Calculated properties

crystal  space group  functional  ρλ product along the least favorable axis [×10⁻¹⁶ Ω m²]
TaOs3Be8  P3m1  r2SCAN  36.7
RhGaAl4  I41/amd  r2SCAN  14.9